DFT results

Crystal, Symmetry, Case, Method, Remark, Result, experimental value
4H-SiC, -, "nitrogen-for-carbon substitution (N_{C}) (site 1 of 2), under -1.5% of biaxial strain in the (0001) plane, 6.25% N", PBE, -, length of lattice vector a 3.047 Å; lattice constant c 10.16 Å; average distance from the dopant site to its 4 nearest neighbors 1.918 Å; relative change in volume per atom -0.258 %, -
indium aluminum nitride (InAl₅N₆), #12, -, LAK, -, calculated band gap 4.55 eV, -
four-layer hexagonal RuBaO₃, -, "zirconium-for-ruthenium substitution (Zr_{Ru}), 1 in 8", SevenNet-l3i5 (machine-learned potential), -, energy of substitution -6.87 eV, -
rhombohedral SbI₃, -, "zinc-for-antimony substitution (Zn_{Sb}), 1 in 8", r2SCAN+D3(BJ), -, energy of substitution 0.31 eV, -
B2 FeCo, -, -, LDA (VWN), -, magnetic moment 2.24 μB/atom, "saturation moment per atom 2.5 μB (ordered CsCl type, 298 K, atomically ordered, approximate value)"
ScAl2InO6, R3, "neutral In-on-Sc antisite, 40-atom cell, from the pure elements", RPBE, doubtful: it includes the strain energy of another functional's geometry, formation enthalpy 5.08 eV, -
strontium lithium iron oxide (SrLiFeO₃), #10, "fluorine-for-oxygen substitution (F_{O}) (site 4 of 4), 16.7% F", PBEsol, doubtful, spin polarization around the Fermi energy -88.72 %, -
Ti-W-Al compound TiWAl₆, #123, "neutral carbon interstitial defect (Cᵢ), 32-atom cell", r2SCAN, -, density of electronic states g(E) within roughly 0.4 eV on either side of the Fermi level 0.285 states/eV per atom, -
Sn3Si5, P-43m, -, WC, -, bulk modulus K 67 GPa, -
Zn, Fm-3m, "Sn substituting for Zn, 1 in 27", PBEsol, -, length of lattice vector a 3.890 Å; average distance from the dopant site to its 12 nearest neighbors 2.827 Å; relative change in volume per atom 3.891 %, -
Pd, -, "neutral vacancy (V_{Pd}), 27-atom cell", PBEsol, doubtful, density of electronic states g(E) within roughly 0.4 eV on either side of the Fermi level 1.642 states/eV per atom, -
SnTiS₂Se₂, #156, "neutral selenium monovacancy (V_{Se}) (next to 3 Ti), 24-atom cell", r2SCAN+D3(BJ), -, total spin moment ms of the cell 1.997 Bohr magnetons; max. atomic spin moment ms 0.590 Bohr magnetons, -
half-Heusler ScNiSb, F-43m, "(110) surface, 14.9 Å film", PBEsol, doubtful: the gap is so narrow that the bands may be crossed or inverted, calculated minimum direct band gap 0.174 eV, -
Ga₂In₂P₃As, #160, "germanium-for-indium substitution (Ge_{In}) (next to 4 P), 1 in 8", LAK, doubtful: it includes the strain energy of another functional's geometry, energy of substitution 1.62 eV, -
AlTlPAs, #156, -, r2SCAN, doubtful: the gap is so narrow that the bands may be crossed or inverted, calculated band gap 0.10 eV, -
(0001) hexagonal close-packed Li surface, -, 5.1 Å film, LDA, -, density of electronic states g(E) within roughly 0.2 eV on either side of the Fermi level 0.549 states/eV per atom, -
HfSnO4, Cmmm, "(100) surface, 13.6 Å film", SevenNet-0+D3(BJ) (machine-learned potential), -, surface energy γ 1.16 J/m^2, -
(112̄0) ordered Cd₀.₅Hg₀.₅S surface, #156, 8.3 Å film, PBEsol, -, surface energy γ 0.30 J/m^2, -
3R-MoSe₂, -, "two-dimensional (2D) nanosheet, 2 layers", r2SCAN, doubtful, ionization potential (IP) 5.18 eV, -
Al3GaPBi2Sb, Cm, -, LAK, doubtful: it includes the strain energy of another functional's geometry, formation enthalpy -0.13 eV atom⁻¹, -
ordered W₀.₅Mo₀.₅O₃, #103, -, PBEsol, -, average volume per atom 13.5 Å³/atom, -
rock-salt HfN, Fm-3m, "C substituting for N, 1 in 16", WC, doubtful: it includes the strain energy of another functional's geometry, energy of substitution 1.64 eV, -
TiSiO4, Cmmm, "(100) surface, 6.2 Å film", PBE, doubtful: it includes the strain energy of another functional's geometry, surface energy γ 0.35 J/m^2, -
BiCa₆SiN₂, #225, -, r2SCAN, -, density of electronic states g(E) within roughly 0.4 eV on either side of the Fermi level 0.511 states/eV per atom, -